Simulation summary

InAl4AsSb4 in R3m; r2SCAN meta-GGA (remark: without LO-TO splitting); highest phonon wavenumber at q = 0 (without LO–TO splitting) 359 cm⁻¹
POFCl2 in P2_1/c, monoclinic, under 6 GPa; r²SCAN+D3(BJ); theoretical bandgap energy 6.0 eV
La2Se3 in P-3m1, trigonal; r2SCAN meta-GGA (remark: without LO-TO splitting); highest phonon wavenumber at q = 0 (without LO–TO splitting) 174 cm⁻¹
ZnIn6SiN8 in P-42m, tetragonal; PET-MAD-S 1.6 (machine-learned potential) (remark: without LO-TO splitting); highest phonon wavenumber at q = 0 (without LO–TO splitting) 754 cm⁻¹